According to ωB97M-V/SMD//B3LYP-D4, the first transition state in the aqueous cleavage of the Hf-O bond of Hf(OH)3-OZr(OH)3 (a cluster model of doped or mixed HfO2) by H3PO4 (3 further explicit waters, etchant at 1 mol/L, a path on which the metal first binds the new group; at this point: Hf-O forms) has a WBI of the Hf–O bond to the leaving group of 0.94, a charge of the central Hf in Knizia's intrinsic atomic orbital scheme of 1.80 e, an IAO charge q(O) of the leaving atom of -0.83 e and a Hf-O Wiberg bond order (forming bond) of 0.06.

According to RPBE//rev-vdW-DF2, the reaction Cu(dmap)2* → Cu(dmap)* + dmap* on Al-terminated θ-CuAl2(001) (dmap: 1-dimethylamino-2-propoxide) (remark: the saddle has no imaginary mode on a rigid slab) has a reaction barrier measured from the adsorbed reactant of 0.19 eV and a transition-state energy referenced to the vapor-phase reactant of -2.50 eV.

At the PBEsol at r2SCAN's lattice level, C(i)–Ge(Si) in diamond cubic Si [Fd-3m] (charge -1, Cs symmetry, local vibrational mode: the highest of 2) shows an ω_harm (64-site cell, 1 k-point) of 1000 1/cm.

At the GGA-PBEsol level, wurtzite-type GaN with zinc substituted on 8.33% and titanium on 8.33% of the cation sites (no applied stress, one SQS realization with cell contents Ga40Zn4Ti4N48) (remark: the same calculation in HSE06 missed its lab check) shows a calculated E_gap (counting any defect levels) of 1.61 eV.

According to optB88-vdW//r2SCAN+rVV10, an inhibitor layer of aniline (bound by aniline → C6H6N* + H*, opening a bond of the surface) on methylated a-SiO2 (SiOCH model) with 2.8 Si-CH3 and 1.4 OH per nm² (1.45 nm² supercell) (remark: r2SCAN+rVV10 missed its lab check on layers' densities and losses; one patch of a glass that a learned potential made; sensitive to the site; the slab may have a lower form; this layer may not form) has a saturation coverage, until sites run out or further molecules gain over 0.8 eV less than the first of 4.1 molecules per nm².

At the HSE06 on r2SCAN geometries level, an O atom (neighbours Ga at 1.84 Å (which has 4 O), Ga at 1.86 Å (3 O), Ga at 2.13 Å (5 O); 3.26 Å from the defect) at an O vacancy (charge +1; the missing O was bonded to 2 Ga; nearest metals Ga at 1.8 Å, Ga at 1.9 Å, Ga at 2.6 Å, Ga at 3.6 Å and Ga at 3.6 Å) in Ga2O3 in the amorphous phase (remark: not checked against measurements; a learned potential made the glass; the structure isn't a minimum in HSE06; this form is never the stable one in HSE06) shows an isotropic ¹⁷O hyperfine constant a_iso of -15.5 MHz, a principal ¹⁷O hyperfine coupling constant of smallest magnitude of -8.0 MHz, an intermediate-magnitude ¹⁷O A-tensor principal component of -8.5 MHz and a principal value of A(¹⁷O) with the largest magnitude of -30.1 MHz.

At the rev-vdW-DF2 level, the reaction Rh(Me-amd)* + H* → Rh* + HMe-amd* on Si-terminated MnP-type RhSi(011) (axes b < a < c) (HMe-amd: N,N'-dimethylacetamidine, Me-amd: N,N'-dimethylacetamidinate) (remark: this method missed its lab check; the saddle is only one stage's, and another may be higher; DFT didn't follow the whole path) shows an activation energy relative to the separately adsorbed reactants of 0.82 eV.

At the HSE06-D3//r2SCAN+rVV10 level, Pt(MeCp)Me3 adsorbed on β-Si3N4(0001) with 6.0 F and 6.0 NH per nm² (coverage 0.67 per nm², intact) (remark: not checked against measurements) shows an adsorbate binding energy Eb (more negative = stronger binding) of -0.67 eV.

According to GGA-PBEsol, the La_Ti defect in an MIM stack of orthorhombic Hf0.5Zr0.5O2 between TiN(111) electrodes with an excess of 5.6 O/nm² (electrode termination layer at interface 1, bonded to 3 N and 3 O atoms, sheet density 6.3×10¹³/cm²) (remark: one site in one model; the oxide holds a little charge at the Fermi level; only its sign was checked against measurements) has a ΔΦe, positive for increasing effective work function of 0.10 eV.

According to r2SCAN with HSE06 band edges, Sb(P) in cubic GaP (under the most favourable growth conditions for the dopant, Δμ_Sb = 0 eV and Δμ_P = -0.58 eV relative to the elemental phases) (remark: not checked against measurements) has a formation energy in the 0 charge state with the Fermi level at the valence band maximum of 0.59 eV and a formation energy for EF in the middle of the band gap of 0.59 eV.

According to r2SCAN meta-GGA, the 15 O atoms (those within 4 Å of the defect) at an O vacancy holding one H (charge -1; as H on metal; the missing O was bonded to 1 Ga and 3 Zn; nearest metals Zn at 2.0 Å, Ga at 2.0 Å, In at 2.1 Å, Zn at 2.8 Å and Ga at 2.9 Å) in a-InGaZnO4 model prepared by cooling at 3 K/ps (remark: not checked against measurements; a learned potential made the glass; metals trap two of the electrons, and in HSE06 such forms are almost never as stable as charge +1; without the cell's charged background, about 0.2 eV higher per unit of positive charge) has a site-averaged initial-state O 1s CLBE shift relative to the same sites without the defect of -0.15 eV.

At the RPBE//rev-vdW-DF2 level, the reaction SiH3N(C(CH3)(NCH3))(CH3)* → SiH2N(C(CH3)(NCH3))(CH3)* + H* on Rh(111) (remark: it probably has a faster way to split; only an estimate, as no saddle converged; a reactant or product has no intact minimum) shows a transition-state energy referenced to the vapor-phase reactant of 0.30 eV.

According to binary-encounter-Bethe (BEB) theory on Hartree-Fock orbitals with an ωB97M-V threshold, gaseous Ti(O)H (name: hydridooxotitanium) (remark: not checked against measurements; its ionization threshold is unsure; Hartree-Fock's electronic state may differ from DFT's) has an electron-impact ionisation rate coefficient for Maxwellian electrons at kT = 2 eV of 5.6e-16 m³/s, an electron-impact ionisation rate coefficient for Maxwellian electrons at kT = 3 eV of 3.2e-15 m³/s, an electron-impact ionisation rate coefficient for Maxwellian electrons at kT = 5 eV of 1.5e-14 m³/s and an electron-impact ionisation rate coefficient for Maxwellian electrons at kT = 10 eV of 6e-14 m³/s.

At the r2SCAN+rVV10 level, CoCp(CO)2 adsorbed on amorphous Al2O3 with 7.2 F per nm² (coverage 0.90 per nm², intact) (remark: one small patch, and a learned potential made the glass; the surface is metastable, as it has a lower form; a bond of the surface opens) shows a q_ads (Bader, net) of 0.02 e and a shift in the local vacuum level above the surface upon adsorption of -0.92 eV.

At the GGA-PBEsol level, the band of the rock of SiH3 bonded to Si (mixed with the motion of the slab's own bonds; 2 modes per cell) at the reacting site after the step SiH4(g) → SiH3* + H* (at the two atoms of one dimer (bare Si and bare Si)) on clean Si0.5Ge0.5(001)-2×1 (cell area 2.5 nm²) (remark: not checked against measurements; the product may have lower forms; rough, from few k-points) shows an IR intensity per cell summed over both in-plane directions of 60 km/mol.

According to PBE0-D3(BJ)/SMD//B3LYP-D4, the aqueous cleavage of the Ge-Ge bond of Ge(GeH3)3-GeH3 (a cluster model of germanium) by HF (3 further explicit waters, etchant at 1 mol/L, direct path with no adduct) (remark: this method missed its lab check; the change with temperature is unreliable; ωB97M-V's barriers for Ge and SiGe are far above those from measured etch rates) has a log10 k (Eyring, per bond, k in s⁻¹, 80 °C, 1 M etchant) of -15.5.